DFT results

Compound  Case  Theory  Shortest center-to-ligand Re-F distance [Å]  Longest Re–F distance from the central atom to a ligand [Å]  Smallest F–Re–F bond angle [degrees]  Largest ∠F–Re–F [degrees]
gaseous ReF5⁻  quartet, anion of: rhenium pentafluoride  ωB97X-D3(BJ)  1.912  1.943  85  175
gaseous ReF6  name: rhenium hexafluoride  ωB97X-D3(BJ)  1.825  1.845  88  180